First-principles data

When tetragonal Rh₃Ag [P4/mmm] is calculated with DFT (PBEsol), the directionally averaged resistivity–mean free path product is 6.093 10⁻¹⁶ Ω m², the bulk resistivity × MFP, basal plane is 5.394 10⁻¹⁶ Ω m², the ρλ figure of merit for c-axis transport is 8.221 10⁻¹⁶ Ω m², the isotropic Poisson ratio (VRH) is 0.293, the longitudinal sound speed in the polycrystalline material is 5.520 km/s and the v_t (polycrystal) is 2.989 km/s.

When trigonal InAuPdSn [P3m1] is calculated with DFT (PBEsol), the directionally averaged resistivity–mean free path product is 9.469 10⁻¹⁶ Ω m², the bulk resistivity × MFP, basal plane is 8.179 10⁻¹⁶ Ω m², the ρλ figure of merit for c-axis transport is 13.84 10⁻¹⁶ Ω m² and the isotropic Poisson ratio (VRH) is 0.398.

When tetragonal TaRhRu₂ [P4/mmm] is calculated with r2SCAN meta-GGA, the directionally averaged resistivity–mean free path product is 5.886 10⁻¹⁶ Ω m², the bulk resistivity × MFP, basal plane is 5.791 10⁻¹⁶ Ω m², the ρλ figure of merit for c-axis transport is 6.086 10⁻¹⁶ Ω m², the isotropic Poisson ratio (VRH) is 0.287, the longitudinal sound speed in the polycrystalline material is 5.932 km/s and the v_t (polycrystal) is 3.243 km/s.

When cubic Li₃Au [Fm3̄m] (+1.5% axial strain in the [001] direction) is calculated with r2SCAN meta-GGA (remark: doubtful: the differences between the cells may be largely numerical noise or rounding), the directionally averaged resistivity–mean free path product is 12.52 10⁻¹⁶ Ω m², the bulk resistivity × MFP, basal plane is 12.46 10⁻¹⁶ Ω m² and the ρλ figure of merit for c-axis transport is 12.63 10⁻¹⁶ Ω m².